{"compound": "trigonal AlPSi", "space_group": "P3m1, no. 156", "system": "-3% uniaxial deformation along [0001]", "method": "r2SCAN", "strain energy per atom [meV/atom]": 10.25, "stress along the uniaxial loading direction (positive for tension) [GPa]": -5.303}
{"compound": "tetragonal AgBa2CuS4", "space_group": "P4/mmm, no. 123", "method": "optB86b-vdW", "average DOS within approximately ±0.2 eV of the Fermi level [states/eV per atom]": 0.362}
{"compound": "orthorhombic AsGa3PSb", "space_group": "Imm2, no. 44", "method": "rSCAN", "remark": "doubtful: it includes the strain energy of another functional's geometry", "formation energy [eV/atom]": -0.35}
{"compound": "Ta2NbMoP4", "space_group": "Pmm2", "method": "r2SCAN", "average volume per atom [A^3/atom]": 15.5}
{"compound": "MoW3", "space_group": "Immm", "system": "-2% biaxial strain in the (010) plane", "method": "EAM (force field)", "average volume per atom [A^3/atom]": 15.5}
{"compound": "monoclinic CaFMgO4P", "space_group": "C2/c, no. 15", "system": "under +3.38% shear between [100] and [010]", "method": "PBEsol", "static dielectric constant ε_0": 10.7}
{"compound": "wurtzite BP", "space_group": "P63mc, no. 186", "system": "-2.4% uniaxial deformation along [0001]", "method": "PBEsol", "static dielectric constant ε_0": 9.4, "experiment": "unstrained BP (phase not stated): static permittivity 11 (zero frequency)"}
{"compound": "rhombohedral AsSSc2", "space_group": "R-3m, no. 166", "method": "MACE-MPA-0 (machine-learned potential)", "lowest optical phonon frequency at Γ (imaginary shown as negative) [cm⁻¹]": 153.5}
{"compound": "orthorhombic F3KLi2", "space_group": "Immm, no. 71", "method": "SCAN+rVV10", "theoretical E_gap [eV]": 7.98}
{"compound": "orthorhombic CN3Nb2V2", "space_group": "Amm2, no. 38", "method": "MACE-MPA-0 (machine-learned potential)", "remark": "without LO-TO splitting", "ω_max(Γ) [cm⁻¹]": 606}
{"compound": "tetragonal BaCa", "space_group": "P4/mmm, no. 123", "method": "AM05", "average volume per atom [A^3/atom]": 51.2}
{"compound": "LiAg3TiSeS3", "space_group": "R3m", "method": "SevenNet-0+D3(BJ) (machine-learned potential)", "formation energy [eV/atom]": -0.64}